DFT results

Calculations on TaNbCu3Ru3 (space group P4mm, #99) with PET-OMAD-S (machine-learned potential) yield a Voigt–Reuss–Hill shear modulus of 77.04 GPa, a Young's modulus (Voigt–Reuss–Hill average) of 205.3 GPa, a single-crystal elastic constant C11 of 277.0 GPa, a single-crystal elastic constant C12 of 169.1 GPa, a single-crystal elastic constant C13 of 178.1 GPa and a single-crystal elastic constant C33 of 238.7 GPa.
With vdW-DF2, we obtain for CsLi2As (space group R-3m) a Voigt–Reuss–Hill shear modulus of 11.51 GPa, a Young's modulus (Voigt–Reuss–Hill average) of 28.59 GPa, a single-crystal elastic constant C11 of 56.96 GPa, a single-crystal elastic constant C12 of 10.06 GPa and a single-crystal elastic constant C13 of 0.70 GPa.
With PET-OMat-S (machine-learned potential), we obtain for TiCuAl2 (space group I-4m2) a Voigt–Reuss–Hill shear modulus of 48.55 GPa, a Young's modulus (Voigt–Reuss–Hill average) of 125.7 GPa, a ν_VRH of 0.295, a v_L (polycrystal) of 6.030 km s⁻¹, a polycrystalline transverse sound velocity of 3.252 km s⁻¹ and a Debye temperature derived from elastic moduli of 438.6 K.
Calculations on BaZnS2O8 (space group R-3) with PBEsol yield a Voigt–Reuss–Hill shear modulus of 32.17 GPa, a Young's modulus (Voigt–Reuss–Hill average) of 81.63 GPa, a single-crystal elastic constant C11 of 117.9 GPa, a single-crystal elastic constant C12 of 39.97 GPa and a single-crystal elastic constant C13 of 40.71 GPa.
Calculations on InAlTe2 (space group R-3m, #166) with MACE-MPA-0 (machine-learned potential) yield a Voigt–Reuss–Hill shear modulus of 17.38 GPa, a Young's modulus (Voigt–Reuss–Hill average) of 44.72 GPa, a single-crystal elastic constant C11 of 64.04 GPa, a single-crystal elastic constant C12 of 22.83 GPa, a single-crystal elastic constant C13 of 26.16 GPa and a single-crystal elastic constant C33 of 41.46 GPa.
With PET-OMat-S (machine-learned potential), we obtain for TaW2S4 (space group C2/m, #12) a Voigt–Reuss–Hill shear modulus of 72.56 GPa, a Young's modulus (Voigt–Reuss–Hill average) of 183.5 GPa, a ν_VRH of 0.265, a v_L (polycrystal) of 4.845 km s⁻¹, a polycrystalline transverse sound velocity of 2.741 km s⁻¹ and a Debye temperature derived from elastic moduli of 355.6 K.
With PET-OMAD-S+D3(BJ) (machine-learned potential), we obtain for Sr2SeI2 (space group P-3m1) a Voigt–Reuss–Hill shear modulus of 12.33 GPa, a Young's modulus (Voigt–Reuss–Hill average) of 31.69 GPa, a single-crystal elastic constant C11 of 44.57 GPa, a single-crystal elastic constant C12 of 16.13 GPa, a single-crystal elastic constant C13 of 16.25 GPa and a single-crystal elastic constant C33 of 35.82 GPa.
Calculations on NiRh2Ga3 (space group P4/mmm) with PET-OMat-S (machine-learned potential) yield a Voigt–Reuss–Hill shear modulus of 40.62 GPa, a Young's modulus (Voigt–Reuss–Hill average) of 112.5 GPa, a single-crystal elastic constant C11 of 197.5 GPa, a single-crystal elastic constant C12 of 129.8 GPa, a single-crystal elastic constant C13 of 155.2 GPa and a single-crystal elastic constant C33 of 185.1 GPa.